Simulation summary

compound	system	functional	remark	vacancy binding energy, E_b, with a neighbouring Cu vacancy (positive if attractive) [eV]
In_Cu substitutional defect in amorphous Cu50Zr50	avg. over sites	r2SCAN	not checked against measurements; a learned potential made the glass; only 1 site gave a value; sites were chosen for an easy hop of the host's atom	0.54
Li_Cu substitutional defect in amorphous Cu50Ta50	avg. over sites	PBEsol on r2SCAN geometries	not checked against measurements; a learned potential made the glass; only 2 sites gave a value; sites were chosen for an easy hop of the host's atom	-0.01